{"compound": "CsGeH3", "space_group": "P21/m, No. 11", "method": "DD-r2SCANH with spin-orbit coupling", "calculated band gap E_g [eV]": 4.09}
{"compound": "gallium tin telluride (Ga2SnTe4)", "space_group": "I422, No. 97", "method": "HSE", "calculated band gap E_g [eV]": 1.20}